Simulation summary

Q: What does DFT (LDA) give for a (11-20)-oriented trigonal MgHgSe2 surface (P3m1, trigonal) (6.4 Å thin film)?
A: The surface energy γ is 0.41 J/m^2.